MoO2 adsorbed on Mo(321) | detailed balance with unit sticking on rev-vdW-DF2 (remark: this method missed its lab check on binding energies) | log10 of the desorption rate constant in s⁻¹ at 200 °C -62.5 | log10 of the desorption rate constant in s⁻¹ at 300 °C -48.3 | log10 of the desorption rate constant in s⁻¹ at 400 °C -38.4